We ran r²SCAN on an O vacancy with added 2 F near the interface of nitrided SiO2 on the polar faces of 4H-SiC (0.9 Å deep in nitrided amorphous SiO2, counted from interface 1 (Si face (0001) of 4H-SiC)) (remark: one site in one model; not checked against measurements) and found that its binding energy (positive if bound) relative to 2 separate atoms of interstitial F 5.3 Å into the amorphous SiO2 (Fermi level at the VBM of 4H-SiC) is 7.64 eV, its binding energy (positive if bound) relative to 2 separate atoms of interstitial F 5.3 Å into the amorphous SiO2 (Fermi level at mid-gap of 4H-SiC) is 5.04 eV and its binding energy (positive if bound) relative to 2 separate atoms of interstitial F 5.3 Å into the amorphous SiO2 (Fermi level at the CBM of 4H-SiC) is 2.43 eV.

We ran HSE06 on an O vacancy with added 2 F near the interface of SiO2 on Si0.75Ge0.25(001) strained to Si (1.8 Å into the amorphous SiO2 from interface 1) (remark: one site in one model; its depth differs with its charge; not checked against measurements) and found that its binding energy (positive if bound) relative to 2 separate atoms of interstitial F 5.3 Å into the amorphous SiO2 (Fermi level at the VBM of Si0.75Ge0.25) is 4.92 eV, its binding energy (positive if bound) relative to 2 separate atoms of interstitial F 5.3 Å into the amorphous SiO2 (Fermi level at mid-gap of Si0.75Ge0.25) is 4.01 eV and its binding energy (positive if bound) relative to 2 separate atoms of interstitial F 5.3 Å into the amorphous SiO2 (Fermi level at the CBM of Si0.75Ge0.25) is 3.10 eV.